{"compound": "monoclinic ZrO2", "space_group": "P21/c", "system": "Ir on Zr's site, charge +1, spin 1, about C1 symmetry", "method": "HSE06 hybrid DFT", "remark": "the ground state is unsure", "net unpaired spin on all iridium atoms combined [electrons]": 1.26, "net unpaired spin on all oxygen atoms combined [electrons]": 0.71, "net unpaired spin on all zirconium atoms combined [electrons]": 0.02}
{"compound": "polar Pca2_1 Hf0.5Zr0.5O2(001) slab between the O faces of two RuO2(100) electrodes shorted together", "system": "8 cation planes thick, ordered alloy, rutile RuO2 strained to fit the film, abrupt single-domain model, polarization counted from cubic fluorite, with 1/2 O added and 1/2 H added for each outermost cation at its top interface, at the bottom electrode", "method": "LDA on r2SCAN+rVV10 geometries", "remark": "the same calculation in r2SCAN+rVV10 missed its lab check; sensitive to spin; includes any change in the interface's bonding", "ΔΦ_B for electrons (P away from electrode − P toward electrode) [eV]": 1.40}
{"compound": "the aqueous cleavage of the Si-O bond of SiF3-OSiH3 (a cluster model of SiO2) by H3PO4", "system": "4 further explicit waters, etchant at 1 mol/L, associative path", "method": "LC-ωPBE-D3(BJ)/SMD//B3LYP-D4", "remark": "this method missed its lab check", "fourth transition-state free energy with respect to infinitely separated reactants (hydrogen transfer, 25 °C) [kJ/mol]": 23.9, "ΔG of adduct intermediate IM4 with respect to the separate reactants at 25 °C [kJ/mol]": 13.5, "G_rel of the 5th TS (Si-O bond scission, T = 25 °C, referenced to separated reactants) [kJ/mol]": 38.4, "Gibbs free energy change from the separated reactants to the product complex at 25 °C [kJ/mol]": 26.0}
{"compound": "baddeleyite-type hafnia", "system": "Ir_i center, charge 0, spin 1/2, about C1 symmetry, nucleus: O with 1 Ir at 2.07 Å and 3 Hf at 2.15 to 2.20 Å, 2.07 Å from the atom with the most spin", "method": "HSE06 hybrid DFT", "remark": "this charge is never the stable one", "¹⁷O A-tensor eigenvalue of smallest magnitude [MHz]": -6.71, "¹⁷O A-tensor eigenvalue of intermediate magnitude [MHz]": -8.27, "largest-magnitude principal value of the ¹⁷O hyperfine tensor [MHz]": -10.5, "core-polarization contribution to the ¹⁷O isotropic hyperfine coupling constant [MHz]": -0.41}
{"compound": "cubic boron arsenide", "space_group": "F-43m", "system": "Mn_i center, in the lowest-energy configuration along its migration path", "method": "DFT (PBEsol)", "remark": "not checked against measurements", "V_rel (q = +1, E_F = VBM) [Å^3]": 11.2, "relaxation volume (charge state +1, electron reservoir at the CBM) [Å^3]": 10.1}
{"compound": "fluorinated wz-ZnO(10-10), 11.9 F nm⁻²", "system": "ligand transfer F* + Ga(NMe2)3 → NMe2* + GaF(NMe2)2, which hands NMe2 to a top Zn atom (originally bonded to 4 F and 1 O), simulation cell with a 1.34 nm² cross-section parallel to the surface", "method": "r2SCAN+rVV10", "remark": "the surface is metastable, as it has a lower form", "N-Zn distance of the newly formed bond in the product [Å]": 1.97}
{"compound": "missing O atom with 2 H atoms added, near the boundary of amorphous Al2O3 on amorphous SiO2", "system": "at a depth of 2.6 Å in amorphous Al2O3 from interface 1", "method": "HSE06 hybrid DFT", "remark": "one site in one model; the passivant doesn't stay bonded at the defect", "total spin moment in charge state +3 [μ_B]": 1, "largest Hirshfeld atomic magnetic moment, on Al, in charge state +3 [μ_B]": 0.48}
{"compound": "gas-phase ion-pair formation e⁻ + Ti(SiMe3)(OMe)3 → Ti(SiMe3)(OMe)2⁺ (rearranged) + OCH3⁻ + e⁻", "method": "r2SCAN-D4//ωB97X-D3(BJ)", "remark": "not checked against measurements", "E_th (thermochemical, 0 K) [eV]": 8.76}
{"compound": "α-cristobalite SiO2(101) surface with 4.9 single silanol groups per nm²", "system": "band of the antisymmetric N-C stretch of CH3 bonded to N (mixed with the rock of CH3 bonded to N; 3 modes per cell) at the reacting site after the step O-H* + Mo(NMe2)4 → O-Mo(NMe2)3* + HNMe2, cell covering 1.6 square nanometres", "method": "r2SCAN+rVV10", "remark": "not checked against measurements; the product may have lower forms", "I_IR per cell (E ⊥ surface) [km/mol]": 13}
{"compound": "reaction Rh(acac)(cod)* → Rh(cod)* + acac* on Rh(211) precovered with 5.6 CH3 per nm²", "system": "1.78 nm² cell, acac: acetylacetonate, cod: 1,5-cyclooctadiene", "method": "r2SCAN+rVV10//rev-vdW-DF2", "remark": "the same calculation in rev-vdW-DF2 missed its lab check on clean surfaces' barriers; the barrier may be too high, as the path starts above the reactants' lowest state; DFT didn't follow the whole path; the slab's lower magnetic state isn't used", "E_TS − E_IS, with the adsorbed reactant as initial state [eV]": 0.47, "apparent activation barrier, referenced to the gas-phase reactant [eV]": -1.16}
{"compound": "gaseous SbOF2", "system": "name: difluorooxoantimony", "method": "binary-encounter-Bethe (BEB) theory on G0W0 levels//ωB97X-D3(BJ)", "remark": "not checked against measurements", "total electron impact ionisation cross-section at 100 eV [Å²]": 7.39, "total electron impact ionisation cross-section at 200 eV [Å²]": 6.44, "total electron impact ionisation cross-section at 500 eV [Å²]": 4.09, "total electron impact ionisation cross-section at 1000 eV [Å²]": 2.56}
{"compound": "tungsten", "space_group": "Pm-3n", "system": "A15 phase, pure shear stress on the (011) plane in the [100] direction", "method": "DFT (PBEsol)", "shear stress (true) at 21% applied shear strain [GPa]": 19.3, "shear stress (true) at 24.5% applied shear strain [GPa]": 20.2, "shear stress (true) at 28% applied shear strain [GPa]": 20.0, "shear stress (true) at 31.5% applied shear strain [GPa]": 19.8}
{"compound": "a-In–Ga–Zn–O with cation ratio In:Ga:Zn = 2:3:1", "system": "19 O atoms (those within 4 Å of the defect) at an O vacancy with one H 3.9 Å away (charge -1; as H on metal; the missing O was bonded to 1 In, 2 Ga and 1 Zn; the metals nearest to the vacant site are Zn at 1.5 Å, Ga at 1.8 Å, Ga at 2.1 Å, Zn at 2.6 Å and In at 3.6 Å)", "method": "r2SCAN meta-GGA", "remark": "not checked against measurements; a learned potential made the glass; metals trap two of the electrons, and in HSE06 such forms are almost never as stable as charge +1; without the cell's charged background, about 0.2 eV higher per unit of positive charge", "mean initial-state ΔE_B(O 1s) relative to the same atoms with no defect [eV]": -0.07}
{"compound": "WH(O)2Cl + H2 → WH2(O)2 + HCl protolysis transition state in the gas phase", "system": "singlet pathway", "method": "ωB97X-D3(BJ)", "interatomic distance R(W-Cl) of the cleaving bond [Å]": 2.66, "order of the breaking tungsten-chlorine bond from Mayer analysis": 0.47, "d(H–H) of the breaking bond [Å]": 1.18, "Mayer bond order of the breaking H-H bond": 0.24, "W-H distance (forming bond) [Å]": 1.81, "Mayer bond order of the incipient W···H bond": 0.66}
{"compound": "CuAl2", "space_group": "I4/mcm", "system": "dissolved Cd, rich limits set by the pure elements or spontaneous vacancies, ignoring other compounds", "method": "RPBE on r2SCAN geometries", "remark": "the same calculation in r2SCAN missed its lab check; this route is in doubt", "equilibrium activation energy for diffusion by the Al vacancy mechanism, relative to its most stable site (Cu-rich limit) [eV]": 1.51, "Q (V_Al mechanism, equilibrium, Al-rich, from the most stable site) [eV]": 1.74}
{"compound": "a-Ga-Zn-O (cation ratio Ga:Zn = 2:1)", "system": "Zn atom (bonded to 4 O; 3.68 Å from the defect) at interstitial H (charge +1; as a hydroxyl; nearest metals Zn at 2.3 Å, Ga at 2.4 Å, Zn at 2.5 Å, Ga at 2.7 Å and Ga at 3.2 Å)", "method": "HSE06 on r2SCAN geometries", "remark": "such values missed their lab check; a learned potential made the glass; includes a lasting rearrangement of the glass", "C_Q (e²qQ/h) of ⁶⁷Zn [MHz]": 18.9}